First-principles data

Task: estimate the optB86b-vdW result for Sn$_2$S$_3$Se [#164].
Answer: density of states within about 0.4 eV of the Fermi level 0.239 states/eV per atom

Task: estimate the r²SCAN result for TaNb$_5$CN$_5$ [#156].
Answer: density of states within about 0.4 eV of the Fermi level 0.423 states/eV per atom

Task: estimate the r2SCAN+rVV10 result for In$_2$B$_4$As$_3$P$_3$ [#38].
Answer: density of states within about 0.4 eV of the Fermi level 0.297 states/eV per atom

Task: estimate the GGA-PBEsol result for Nb$_8$As$_3$P$_5$ [#8] (+3% biaxial strain in the (001) plane, other dimensions held) (remark: doubtful: the average over energy may be far from the value at the Fermi level itself, and can even change the other way).
Answer: density of states within about 0.4 eV of the Fermi level 0.307 states/eV per atom

Q: What does LDA give for Cd2TeSe [P4mm] (remark: doubtful)?
A: The density of states within about 0.4 eV of the Fermi level is 0.301 states/eV per atom.

Task: estimate the GGA-PBEsol result for cubic spinel CuRh$_2$O$_4$ (+0.75% uniaxial strain along [110]) (remark: doubtful).
Answer: density of states within about 0.4 eV of the Fermi level 0.642 states/eV per atom, spin polarisation near the Fermi level -27.49 % and uniaxial stress, positive in tension 0.514 GPa

Task: estimate the GGA-PBEsol result for MnFePtNi$_9$ [#156] (-0.8% biaxial strain in the (0001) plane).
Answer: density of states within about 0.4 eV of the Fermi level 1.119 states/eV per atom, spin polarisation near the Fermi level -35.71 %, largest spin moment on one atom 3.268 μB, energy relative to the unstrained cell 2.133 meV/atom and mean in-plane stress, positive in tension -3.910 GPa

Task: estimate the GGA-PBEsol result for WNb$_2$VO$_8$ [#47].
Answer: density of states within about 0.4 eV of the Fermi level 0.504 states/eV per atom, spin polarisation near the Fermi level 33.10 % and largest spin moment on one atom 1.334 μB

Q: What does r²SCAN give for cubic tantalum(III) nitride?
A: The density of states within about 0.4 eV of the Fermi level is 0.394 states/eV per atom.

Q: What does GGA-PBEsol give for ThFe$_4$Al$_8$ [#139]?
A: The density of states within about 0.4 eV of the Fermi level is 0.585 states/eV per atom, the spin polarisation near the Fermi level is -27.24 %, the shear modulus (Hill average) is 93.38 GPa, the Young's modulus (Hill average) is 228.1 GPa, the elastic constant C11 is 297.7 GPa and the elastic constant C12 is 51.87 GPa.

Task: estimate the GGA-PBEsol result for Ir15Al4 [P4/mmm].
Answer: density of states within about 0.4 eV of the Fermi level 0.950 states/eV per atom

Task: estimate the SCAN result for TaSiCSn [#156] (at 20 GPa).
Answer: density of states within about 0.4 eV of the Fermi level 0.599 states/eV per atom

Task: estimate the GGA-PBEsol result for MoCoAl$_{10}$ [#148] (+1.6% biaxial strain in the (0001) plane).
Answer: density of states within about 0.4 eV of the Fermi level 0.471 states/eV per atom, energy relative to the unstrained cell 4.162 meV/atom and mean in-plane stress, positive in tension 2.778 GPa

Task: estimate the GFN1-xTB (tight binding) result for Ge8Si7C [Cm] (at 6 GPa).
Answer: density of states within about 0.4 eV of the Fermi level 0.096 states/eV per atom

Q: What does r2SCAN+SOC give for Li$_4$GaBSb$_2$ [#166] (at 6 GPa)?
A: The density of states within about 0.4 eV of the Fermi level is 0.207 states/eV per atom.

Q: What does LAK give for Mo$_6$C$_5$ [#12]?
A: The density of states within about 0.4 eV of the Fermi level is 0.576 states/eV per atom.